| compound | theory | remark | log10 of the forward rate constant in s⁻¹ (200 °C, per site at unit coverages) | log10 of the forward rate constant in s⁻¹ (300 °C, per site at unit coverages) | log10 of the forward rate constant in s⁻¹ (400 °C, per site at unit coverages) |
|---|---|---|---|---|---|
| reaction Rh(C2H4)2(Cp)* + O* → Rh(C2H4)2* + cyclo[CH(O)CHCHCHCH]* on Rh(100) | harmonic transition-state theory on r2SCAN+rVV10//rev-vdW-DF2 | the same calculation in rev-vdW-DF2 missed its lab check on barriers; an adsorbate's ring lies on the surface, and has nearly left its metal; the saddle is only one stage's, and another may be higher; DFT didn't follow the whole path | -3.0 | -0.5 | 1.3 |